First-principles data

TaNb₂C₃ (Immm), -2.25% axial strain along [001] at fixed cross-section / DFT (r2SCAN) / calculated band gap 0.00 eV
marcasite FeTe2 (Pnnm) / DFT-PBEsol (remark: doubtful: the gap is so narrow that the bands may be crossed or inverted) / calculated band gap 0.05 eV [expt.: band gap 0.92 eV (marcasite, polycrystal, thermal gap, from data above 600 K)]
CaFe₂PAs (P3m1), P = 4 GPa / PET-OMat-S (machine-learned potential) / volume 16.3 Å³ per atom
24R-SiC, (0001)-plane biaxial strain: -0.75% / DFT-PBEsol / strain normal to the (0001) plane 0.161 %